Simulation summary

crystal, space group, method, net moment [μB per atom]
Ti3P-type Ta3Si, -, PBEsol, 0.00
tetragonal SrThW4Si4C2, P4/mmm, r2SCAN, 0.00